First-principles data

ZrN (P-6m2) by AM05 (remark: doubtful: it includes the strain energy of another functional's geometry) => E_form -1.65 eV atom⁻¹ [expt.: ZrN (Fm-3m): formation enthalpy -365.3 kJ/mol (298.15 K)]
HfZrPtSe6 (P3m1) by AM05 (remark: doubtful: it includes the strain energy of another functional's geometry) => E_form -1.00 eV atom⁻¹
Cu₂AgNi (Pmm2) by PET-OMat-S (machine-learned potential) => E_form 0.14 eV atom⁻¹
TiW2VSi4 (Pmm2) by MS2 (remark: doubtful: it includes the strain energy of another functional's geometry) => E_form -0.11 eV atom⁻¹
HfGeSi2O8 (I-4m2) by SCAN (remark: doubtful: it includes the strain energy of another functional's geometry) => E_form -2.77 eV atom⁻¹
Ni8Ge5Si3 (Pm) by SevenNet-0 (machine-learned potential) => E_form -0.37 eV atom⁻¹
ordered AlIn₀.₅Ga₀.₅O₃ (R3) by AM05 (remark: doubtful: it includes the strain energy of another functional's geometry) => E_form -2.27 eV atom⁻¹
CdFe₆O₈ (I4/m) by PBE+U => E_form -1.34 eV atom⁻¹
GeSSe (P3m1) by PBE+D3(BJ) => E_form -0.25 eV atom⁻¹
Ir₃RuO₈ (R-3) by SCAN (remark: doubtful: it includes the strain energy of another functional's geometry) => E_form -0.93 eV atom⁻¹
Mg3SSe2 (I-4m2) by optB88-vdW => E_form -1.49 eV atom⁻¹
In₂CS (R3m) by PBE => E_form 0.24 eV atom⁻¹
Ti₃SrBa₂O₉ (Cmmm) by PBEsol => E_form -3.27 eV atom⁻¹
NbTiHf₂N₄ (Pmmm) by RPBE (remark: doubtful: it includes the strain energy of another functional's geometry) => E_form -1.52 eV atom⁻¹
Ta₂LiAgO₆ (R3) by PBEsol (remark: doubtful: it includes the strain energy of another functional's geometry) => E_form -2.38 eV atom⁻¹
HgSiCS (P3m1) by PBEsol => E_form 0.21 eV atom⁻¹
Sn₂In₂Au (I4/mmm) by PET-OMAD-S (machine-learned potential) => E_form -0.05 eV atom⁻¹
WTa₂N₃ (P-6) by LDA => E_form -1.15 eV atom⁻¹
ordered Sc₀.₈In₀.₂N (I4/m) by PBEsol => E_form -1.63 eV atom⁻¹
LiAg2Ge (Fm-3m) by PBE => E_form -0.17 eV atom⁻¹
Hf₂FeKO₆ (Amm2) by PBE => E_form -2.49 eV atom⁻¹
Hg₄SiS₆ (Cc) by PW91 (remark: doubtful: it includes the strain energy of another functional's geometry) => E_form -0.26 eV atom⁻¹
CsTe₂Se₆ (R-3m) by PET-MAD-S 1.6 (machine-learned potential) => E_form -0.10 eV atom⁻¹
Au₈HfBaSb₄ (C2/m) by PBE => E_form -0.17 eV atom⁻¹